Q: What does DFT (r2SCAN) give for ordered Sr2.5Ca0.5Mg2 in P4/mmm?
A: The shear modulus G is 11.9 GPa, the Young's modulus is 29.4 GPa, the Poisson coefficient is 0.24, the density is 2.42 g/cc, the hydrostatic bulk modulus is 18.8 GPa and the elastic anisotropy index Aᵁ is 1.5.

Task: estimate the r2SCAN+rVV10 result for LaPdBi2 in I4/mmm.
Answer: lanthanum 5d density of states at the Fermi energy per eV per lanthanum atom 0.57, lanthanum 4f density of states at the Fermi energy per eV per lanthanum atom 0.13, palladium 4d density of states at the Fermi energy per eV per palladium atom 0.40, bismuth 6s density of states at the Fermi energy per eV per bismuth atom 0.020 and bismuth 6p density of states at the Fermi energy per eV per bismuth atom 0.54

Q: What does DFT (r2SCAN) give for Ca2Mg4Zn in R-3m?
A: The CIE L* is 89, the a* (CIELAB colour) is 2, the b* value is -1 and the metric chroma C*_ab is 3.

Q: What does DFT (r2SCAN) give for La2Rh4Sn3Bi in P-4m2?
A: The shear modulus G is 25.5 GPa, the Young's modulus is 71.3 GPa, the Poisson coefficient is 0.40, the density is 9.35 g/cc, the hydrostatic bulk modulus is 115 GPa and the elastic anisotropy index Aᵁ is 0.51.